Computed values

Ti5C2S (P63mc) by r²SCAN -> volume 13.5 Å^3/atom
CaCoCrWSe6 (P1, triclinic) by r²SCAN -> volume 22.0 Å^3/atom
BiGa3O6 (Cmc21, orthorhombic) by r²SCAN -> volume 13.0 Å^3/atom
Y5Si3C (P63/mcm) by r2SCAN+rVV10 -> volume 22.1 Å^3/atom